First-principles data

Within DFT-PBE, W2MoO9 (Cmmm) (+1.5% biaxial strain in the (001) plane) (remark: doubtful: the gap is so narrow that the bands may be inverted) is found to have an electron effective mass m* of 0.24 m_0.

Within DFT-r2SCAN, AlPb2NbO6 (No. 25) (fixed ScPb2NbO6 cell) (remark: doubtful) is found to have an electron effective mass m* of 1.39 m_0.

ordered Al0.25Ga0.75As0.25P0.75 (No. 160) was studied in DFT (LDA), where its electron effective mass m* equals 0.33 m_0.

LiBaBiTeO6 (No. 216) was studied in LDA+U, where its electron effective mass m* equals 0.28 m_0.

K2Ge2Si2O7 (No. 164) was studied in DFT-PBE, where its electron effective mass m* equals 0.63 m_0.

NaLi2F3 (No. 71) was studied in DFT-PBE, where its electron effective mass m* equals 0.69 m_0.

Within DFT-r2SCAN, Na6O2BrI (P4/mmm) is found to have an electron effective mass m* of 0.32 m_0.

Ge2N2O (No. 36) ((100) in-plane biaxial strain of -3.6%) was studied in DFT-PBEsol, where its electron effective mass m* equals 0.32 m_0.

Within DFT-PBE, ordered Sn0.5Ge0.5Se (No. 26) (uniaxial [100] strain of -2%) is found to have an electron effective mass m* of 0.26 m_0.

Within DFT-r2SCAN, a sheet of In4TeSeS2 is found to have an electron effective mass m* of 0.23 m_0.

Within GLLB-SC, GeTiO3 (No. 99) (remark: doubtful) is found to have an electron effective mass m* of 1.39 m_0.

K4LiGaF8 (No. 12) was studied in PBE+D4, where its electron effective mass m* equals 0.78 m_0.